DFT results

With CHGNet 0.3.0 (machine-learned potential), we obtain for the (110) face of zinc-blende AlN (10.8 Å thick layer) a surface formation energy of 1.65 J/m².

Calculations on the (010) face of anti-PbCl2-type Rb$_2$S (10.1 Å thick layer) with SCAN (remark: doubtful: it includes the strain energy of another functional's geometry) yield a surface formation energy of 0.28 J/m².

Calculations on the (11$\bar{2}$0) face of Ba$_2$CaF$_6$ (P$\bar{3}$m1, #164) (8.5 Å thick layer) with PET-MAD-S 1.6 (machine-learned potential) yield a surface formation energy of 0.44 J/m².

Calculations on the (100) face of C11b AlCr$_2$ (I4/mmm, #139) (4.4 Å thick layer) with DFT-LDA (remark: doubtful: it includes the strain energy of another functional's geometry) yield a surface formation energy of 3.56 J/m².

Calculations on the (11$\bar{2}$0) face of GeHg$_2$Li$_4$Mg (R3m, #160) (11.4 Å thick layer) with r2SCAN+SOC (remark: doubtful: it includes the strain energy of another functional's geometry) yield a surface formation energy of 0.69 J/m².

Calculations on the (110) face of fluorite-type Al$_2$Pt (10.5 Å thick layer) with GGA-PBE yield a surface formation energy of 1.32 J/m².

With GGA-PBE, we obtain for the (11$\bar{2}$0) face of AgIn$_2$KSe$_2$ (P$\bar{3}$m1, #164) (8.1 Å thick layer) a surface formation energy of 0.15 J/m².

With WC, we obtain for the (10$\bar{1}$0) face of w-BN (4.4 Å thick layer) a surface formation energy of 0.15 J/m².

Calculations on the (100) face of ordered Na$_{0.5}$Li$_{0.5}$C (Imm2, #44) (4.1 Å thick layer) with GGA-PBE yield a surface formation energy of 0.24 J/m².

With DFT-LDA, we obtain for the (100) face of BaNi$_2$P$_2$ (I4/mmm, #139) (4.0 Å thick layer) (remark: doubtful: it includes the strain energy of another functional's geometry) a surface formation energy of 0.96 J/m².

With rSCAN, we obtain for the (001) face of MgO (12.6 Å thick layer) (remark: doubtful: it includes the strain energy of another functional's geometry) a surface formation energy of 1.11 J/m². Experimentally, it has a surface energy of 1.2 J/m² ((001) face, extrapolated to 0 K).

With GGA-PBEsol, we obtain for the (001) surface of VPtNi (C2/c) (10.7 Å film) a surface formation energy of 2.33 J/m².

With PET-OMat-S (machine-learned potential), we obtain for the (11$\bar{2}$0) face of HfN$_2$Nb (P$\bar{3}$m1, #164) (6.0 Å thick layer) a surface formation energy of 2.03 J/m².

Calculations on the (11$\bar{2}$0) face of CoP$_2$V (P6$_3$/mmc, #194) (8.2 Å thick layer) with GGA-PBE yield a surface formation energy of 1.94 J/m².

Calculations on the (100) surface of SiO2 (P21) (8.7 Å film) with GGA-PBEsol yield a surface formation energy of 1.08 J/m². Measurements on SiO2 (phase not stated) find a mean surface energy of 0.287 J/m² (surface free energy in vacuo).

With DFT-LDA, we obtain for the (110) face of FeMnNiPd (Pmm2, #25) (8.5 Å thick layer) (remark: doubtful: it includes the strain energy of another functional's geometry) a surface formation energy of 2.38 J/m².

With GGA-PBEsol, we obtain for the (11$\bar{2}$0) face of CNTi$_2$ (R$\bar{3}$m, #166) (6.0 Å thick layer) a surface formation energy of 3.48 J/m².

Calculations on the (11$\bar{2}$0) face of InS$_2$Tl-III (P6$_3$/mmc, #194) (3.8 Å thick layer) with DFT-LDA (remark: doubtful: it includes the strain energy of another functional's geometry) yield a surface formation energy of 0.38 J/m².

Calculations on the (11-20) surface of L11 PtAg (R-3m) (5.6 Å film) with EAM (force field) yield a surface formation energy of 1.84 J/m².

Calculations on the (001) face of B1 NSc (9.0 Å thick layer) with WC yield a surface formation energy of 1.35 J/m².

With PBE+D3, we obtain for the (11-20) surface of Ga4P2AsSb (R3m) (6.1 Å film) (remark: doubtful: it includes the strain energy of another functional's geometry) a surface formation energy of 0.75 J/m².

Calculations on the (010) face of ordered Cd$_{0.75}$Zn$_{0.25}$Se (Cm, #8) (6.3 Å thick layer) with PBEsol+D3(BJ) (remark: doubtful: it includes the strain energy of another functional's geometry) yield a surface formation energy of 0.61 J/m².

Calculations on the (11$\bar{2}$0) face of ordered PbSe$_{0.5}$Te$_{0.5}$ (R$\bar{3}$m, #166) (8.9 Å thick layer) with r²SCAN (remark: doubtful: it includes the strain energy of another functional's geometry) yield a surface formation energy of 0.28 J/m².

With GGA-PBEsol, we obtain for the (110) face of AlGaN$_3$Sc (I4mm, #107) (8.6 Å thick layer) a surface formation energy of 1.04 J/m².

With GGA-PBEsol, we obtain for the (100) surface of ZrFePdSi2 (I-4m2) (3.9 Å film) (remark: doubtful: it includes the strain energy of another functional's geometry) a surface formation energy of 2.25 J/m².

Calculations on the (11-20) surface of CsNaCl2 (R-3m) (4.4 Å film) with PET-MAD-S 1.6 (machine-learned potential) yield a surface formation energy of 0.16 J/m².

With GGA-PBEsol, we obtain for the (001) surface of Zr2Ag (I4/mmm) (6.0 Å film) a surface formation energy of 2.43 J/m².

Calculations on the (110) face of ordered PtCd$_{0.5}$Zn$_{0.5}$ (P4/mmm, #123) (4.1 Å thick layer) with r²SCAN yield a surface formation energy of 1.49 J/m².

With GGA-PBEsol, we obtain for the (010) surface of beta-Ag2Te (P21/c) (4.4 Å film) a surface formation energy of 0.35 J/m².

Calculations on the (11$\bar{2}$0) face of C$_2$CrNb (P$\bar{6}$m2, #187) (5.8 Å thick layer) with GGA-PBE (remark: doubtful) yield a surface formation energy of 2.59 J/m².

With SevenNet-l3i5 (machine-learned potential), we obtain for the (010) face of OsSe$_2$ (Pnnm, #58) (14.9 Å thick layer) a surface formation energy of 0.81 J/m².

Calculations on the (0001) surface of Al2Cu (P-3m1) (12.4 Å film) with GGA-PBE yield a surface formation energy of 1.13 J/m².